With r2SCAN with HSE06 band edges, we obtain for a substitutional Eu impurity at the Zn site in O<sub>4</sub>SiZn<sub>2</sub> phase III (at the allowed chemical potentials that minimize its formation energy) a defect formation energy at the valence band maximum (q = +1) of -1.64 eV, a defect formation energy at the valence band maximum (q = 0) of 1.25 eV and a defect formation energy at the valence band maximum (q = -1) of 6.31 eV. Calculations on interstitial Ga in K2LiGaF6 (Fm-3m) with HSE06 yield a (3+/+) level relative to the valence band maximum of 5.71 eV, a (3+/+) level's depth below the conduction band minimum of 3.32 eV, a (+/0) level relative to the valence band maximum of 6.80 eV, a (+/0) level's depth below the conduction band minimum of 2.23 eV, a (0/-) level relative to the valence band maximum of 6.99 eV and a (0/-) level's depth below the conduction band minimum of 2.04 eV. Calculations on a (100) slab of wurtz-stannite AgCd<sub>2</sub>GaS<sub>4</sub> (S termination above 2 Cd, from the bulk band edges) with HSE06 yield an ionisation energy of 6.56 eV. Calculations on a substitutional As impurity at the Ge site in β-GeSe<sub>2</sub> (No. 14) (crystallographic site 4e at (0.16, 0.5, 0.3), synthesis conditions most favoring the defect) with r2SCAN+rVV10 with HSE06 band edges yield a defect formation energy at the valence band maximum (q = +1) of -0.15 eV, a defect formation energy at the valence band maximum (q = 0) of 0.81 eV and a defect formation energy at the valence band maximum (q = -1) of 2.26 eV. With r2SCAN, we obtain for a (110) slab of RuSn<sub>2</sub> (No. 140) (2 Sn termination above Sn) a work function of 4.47 eV. With r2SCAN, we obtain for a (01-12) slab of delafossite CuO<sub>2</sub>Sm (O termination above SmCu) a surface energy σ of 0.75 J/m^2. With r2SCAN, we obtain for a (100) slab of Sc<sub>8</sub>Te<sub>3</sub> (No. 12) (Te (out of ScTe<sub>2</sub>) termination above Te, Sc, ScTe, 2 Sc, Te, Sc, Sc, Sc, Sc, Sc, Sc, Te, 2 Sc, ScTe, Sc, Te, ScTe<sub>2</sub> and Sc and, on the other side, ScTe (out of ScTe<sub>2</sub>) termination above Sc, Sc, Sc, Sc, Sc, Sc, Sc, ScTe, ScTe, Sc, Sc, Sc, Sc, Sc, Sc, Sc, ScTe<sub>2</sub> and Te) an average surface energy of 0.97 J/m^2 and an average isotropic surface stress (positive = tensile) of 0.7 N/m. Calculations on a (110) slab of O<sub>8</sub>Ta<sub>2</sub>Zn<sub>3</sub> (No. 15) (2 O termination above Zn) with r2SCAN yield a surface energy σ of 0.75 J/m^2. Calculations on an O-site vacancy in ordered Hf<sub>0.5</sub>Zr<sub>0.5</sub>O<sub>2</sub> (No. 2) (Wyckoff position 2i (0.43, 0.17, 0.34)) with HSE06 (remark: further charges may be stable) yield a full width at half maximum of the emission band at room temperature for hole capture at charge +1 of 0.68 eV. With r2SCAN with HSE06 band edges, we obtain for a substitutional N impurity at the O site in GeMg<sub>2</sub>O<sub>4</sub> (No. 74) (Wyckoff position 8i (0.22, 0.25, 0.0)) (remark: further charges may be stable) a (0/-) level relative to the valence band maximum of 2.66 eV and a (0/-) level's depth below the conduction band minimum of 2.27 eV. Calculations on Cl<sub>6</sub>Na<sub>2</sub>Ti (No. 148) with r2SCAN+rVV10 yield an area-normalized exfoliation energy of 10.9 meV/Å², an E<sub>exf</sub> of 47 meV atom⁻¹, an ionization potential of the 2D sheet of 8.36 eV, a χ (monolayer) of 5.64 eV and a layer thickness d (between outermost atomic centres) of 2.74 Å. With r2SCAN+U, we obtain for a (011) slab of AgMnO<sub>4</sub>P (No. 2) (2 O termination above 2 O and Ag<sub>2</sub>MnP<sub>2</sub>, from the bulk band edges) an electron affinity (EA) of 3.62 eV. With r2SCAN+rVV10, we obtain for GeTa<sub>2</sub>Te<sub>4</sub> (No. 14) a χ (monolayer) of 4.24 eV, a layer thickness d (between outermost atomic centres) of 3.79 Å, a bulk interlayer spacing of 7.21 Å and a closest interlayer contact distance of 3.89 Å. With r2SCAN+rVV10, we obtain for a (010) slab of orthorhombic S<sub>2</sub>Si (S termination above Si, from the bulk band edges) an electron affinity (EA) of 3.33 eV. Calculations on P on S's site in monoclinic Ga2S3 (Cc) (site 4a at 0.36 0.41 0.12) with HSE06 yield a (+/0) level relative to the valence band maximum of 0.29 eV, a (+/0) level's depth below the conduction band minimum of 2.65 eV, a (0/-) level relative to the valence band maximum of 0.82 eV and a (0/-) level's depth below the conduction band minimum of 2.13 eV. Calculations on a substitutional Cu impurity at the Zn site in O<sub>9</sub>S<sub>2</sub>Zn<sub>3</sub> (No. 11) (Wyckoff position 2a (0, 0, 0)) with r2SCAN with HSE06 band edges yield a no. of unpaired electrons for defect charge +1 of 0.00, a no. of unpaired electrons for defect charge 0 of 1 and a no. of unpaired electrons for defect charge -1 of 0.00. With r2SCAN+U, we obtain for spinel Fe<sub>2</sub>MgO<sub>4</sub> a net magnetic moment μ of 0.00 Bohr magnetons per atom. Experiment gives it a saturation moment per atom of 0.157 μB (spinel, extrapolated to 0 K). Calculations on a Cu-site vacancy in CuLaOSe (No. 129) (at the allowed chemical potentials that minimize its formation energy) with r2SCAN with HSE06 band edges yield a defect formation energy at the valence band maximum (q = 0) of 0.44 eV and a defect formation energy at the valence band maximum (q = -1) of 0.47 eV. With r2SCAN with HSE06 band edges, we obtain for Sc on Hf's site in orthorhombic-I HfO2 (Pbca) a (0/-) level relative to the valence band maximum of 0.97 eV and a (0/-) level's depth below the conduction band minimum of 5.00 eV. With r2SCAN, we obtain for a (110) slab of AgCaPd<sub>4</sub> (No. 216) (a half-occupied layer of Pd termination above CaPd<sub>2</sub>Ag) an isotropic surface stress f (tensile positive) of 1.2 N/m. With r2SCAN, we obtain for a (10-11) slab of hexagonal C40 Si<sub>2</sub>Ti (a half-occupied layer of Si termination above Si) a surface energy σ of 1.60 J/m^2. With r2SCAN+rVV10, we obtain for a (20-1) slab of Cu<sub>2</sub>Se<sub>3</sub>SnTeZn (No. 8) (Te termination above 2 Cu) a work function of 5.35 eV. With r2SCAN, we obtain for a (010) slab of La<sub>2</sub>NaO<sub>6</sub>Os (No. 14) (O termination above O and La) an energy of occupied surface states above the valence band maximum of 0.20 eV and an isotropic surface stress f (tensile positive) of 0.1 N/m. With r2SCAN, we obtain for As<sub>2</sub>Ni<sub>5</sub>O<sub>12</sub> (No. 12) an enthalpy of formation of -1.15 eV per atom.